F-43m GaN(100) on I-4 ZnIn2Te4(100) | r2SCAN+rVV10 with HSE06 band edges | VBO (GaN relative to ZnIn2Te4): -1.29 eV | CBO (GaN relative to ZnIn2Te4): 0.27 eV
film of cubic niobium-tin (100) on cubic potassium fluoride (100) | r2SCAN+rVV10 | minimum interfacial distance: 2.17 Å | interface dipole: 2.49 eV